## Cu2HgSnS2Se2 in C2
PET-OMAD-S (machine-learned potential) results
atomic volume: 22.4 Å^3/atom

## CrRhNi2 in F222, orthorhombic, -1.2% biaxial strain in the (001) plane
MACE-MPA-0 (machine-learned potential) results
atomic volume: 11.9 Å^3/atom

## Lu3PdNi2 in P4/mmm, -2% biaxial strain in the (100) plane
r²SCAN+rVV10 results
atomic volume: 17.7 Å^3/atom

## InAl3Sb3As in P3m1, trigonal, +1% biaxial strain in the (11-20) plane
MS-B86bl results
atomic volume: 30.0 Å^3/atom